| compound | method | remark | result |
|---|---|---|---|
| rhombohedral LaAlO3(10-11) covered by MoP(0001), coincidence cell 4 | r2SCAN+rVV10 | this method failed a lab check: work of separation | work of separation 1.42 J/m² |
| NaTlO2(10-14) covered by Ta2Se3(10-1) | r2SCAN+rVV10 | this method failed a lab check: work of separation | work of separation 0.978 J/m² |
| Fm-3m Ag(111) on P4/mbm Hf3Ge2(100) | r2SCAN+rVV10 | - | work of separation 2.29 J/m²; shortest distance across 2.68 Å; contact potential 1.10 eV |
| PbS(110) covered by NaAlF4(010) | r2SCAN+rVV10 | - | work of separation 0.295 J/m²; shortest distance across 2.79 Å; interface dipole -0.595 eV |
| Na2S(111) covered by Co2AlSi2(01-11), coincidence cell 2 | r2SCAN+rVV10 | this method failed a lab check: work of separation | work of separation 0.446 J/m² |
| hexagonal Co(0001) covered by HoTl(110) | r2SCAN+rVV10 | - | work of separation 3.01 J/m²; shortest distance across 2.52 Å; contact potential -1.17 eV |
| KBr(100) covered by cubic ZrO2(110) | r2SCAN+rVV10 | - | work of separation 0.409 J/m²; shortest distance across 2.68 Å; interface dipole 0.361 eV |
| I41md TaP(103) on R-3m KSmS2(10-14), fit 2 | r2SCAN+rVV10 | this method failed a lab check: work of separation | work of separation 0.621 J/m² |
| Ca3BiN(100) covered by Ba2OTe(001) | r2SCAN+rVV10 | - | work of separation 0.628 J/m²; shortest distance across 2.66 Å; interface dipole -0.386 eV |
| Ag(111) on In2O3(01−12) (corundum structure) | r2SCAN+rVV10 | this method failed a lab check: a work of adhesion's change between two substrates | work of separation 1.29 J/m²; work of adhesion (at most twice the metal's surface energy) 1.29 J/m²; contact angle 87.7 degrees |
| I41/amd ZrSiO4(100) on P21/c Ag2SiS3(10-1) | r2SCAN+rVV10 | - | work of separation 0.369 J/m²; shortest distance across 1.72 Å; interface dipole -0.802 eV |
| TmN(100) covered by InN(10-10) | r2SCAN+rVV10 | - | work of separation 1.57 J/m²; shortest distance across 2.32 Å; interface dipole 1.36 eV |
| P63/mmc WSe2(0001) on P-421m BaSe3(100) | r2SCAN+rVV10 | - | work of separation 0.274 J/m²; shortest distance across 3.18 Å; interface dipole -0.130 eV |
| hexagonal ZnS(10-10) [4H polytype] covered by LaCuO2(01-12) | r2SCAN+rVV10 | - | work of separation 0.783 J/m²; shortest distance across 1.94 Å; interface dipole -1.07 eV |
| B2O3(01-11) covered by TaB2(10-11) | r2SCAN+rVV10 | this method failed a lab check: work of separation | work of separation 0.494 J/m² |
| YSe(100) covered by HoHg(100) | r2SCAN+rVV10 | - | work of separation 1.46 J/m²; shortest distance across 2.87 Å; contact potential 0.801 eV |
| AgScSe2(10-10) covered by CdTe(100) | r2SCAN+rVV10 | - | work of separation 0.782 J/m²; shortest distance across 2.68 Å; interface dipole 0.343 eV |
| F-43m AlSb(111)A on R-3m Bi2Te2Se(0001), fit 2 | r2SCAN+rVV10 | - | work of separation 0.460 J/m²; shortest distance across 2.85 Å; interface dipole 0.107 eV |
| SrS(100) covered by cubic BN(110) | r2SCAN+rVV10 | - | work of separation 0.344 J/m²; shortest distance across 3.11 Å; interface dipole 0.258 eV |
| AlInN2(100) [wurtzite (11-20)] covered by Na2O(110) | r2SCAN+rVV10 | - | work of separation 1.90 J/m²; shortest distance across 1.78 Å; interface dipole -2.63 eV |
| Fe3Al(111) covered by Mg(0001) | r2SCAN+rVV10 | - | work of separation 2.34 J/m²; shortest distance across 2.58 Å; contact potential 0.0573 eV |
| LiBr(100) covered by BeO2H2(011) | r2SCAN+rVV10 | - | work of separation 0.429 J/m²; shortest distance across 1.89 Å; interface dipole -0.708 eV |
| t-HfO2(001) covered by orthorhombic BiVO4(010) | r2SCAN+rVV10 | - | work of separation 2.00 J/m²; shortest distance across 2.25 Å; interface dipole -0.468 eV |
| CaMg2N2(0001) covered by Ge2Sb2Te5(0001) | r2SCAN+rVV10 | - | work of separation 0.500 J/m²; shortest distance across 3.03 Å; interface dipole 0.816 eV |
| In4Se3(010) covered by LaS(100) | r2SCAN+rVV10 | this method failed a lab check: work of separation | work of separation 0.632 J/m² |
| Si(110) covered by Ni3P(110) | r2SCAN+rVV10 | this method failed a lab check: work of separation | work of separation 2.55 J/m² |
| Ag3Sn(100) covered by TiGe2(111) | r2SCAN+rVV10 | - | work of separation 1.21 J/m²; shortest distance across 2.56 Å; contact potential -0.179 eV |
| Fm-3m ThSe(100) on P63/mmc Ru(10-10) | r2SCAN+rVV10 | - | work of separation 3.52 J/m²; shortest distance across 2.57 Å; contact potential -2.11 eV |
| C2/m CuAl(001) on F-43m TiPtSn(100), fit 2 | r2SCAN+rVV10 | this method failed a lab check: work of separation | work of separation 2.81 J/m² |
| Sr3V2O8(0001) covered by Ta(110) | r2SCAN+rVV10 | this method failed a lab check: work of separation | work of separation 1.07 J/m² |
| ZnGa2Se4(100) covered by Ta2AlC(0001) | r2SCAN+rVV10 | this method failed a lab check: work of separation | work of separation 2.28 J/m² |
| Im-3m Ir3Ge7(100) on P42/nmc HgI2(001) | r2SCAN+rVV10 | this method failed a lab check: work of separation | work of separation 0.602 J/m² |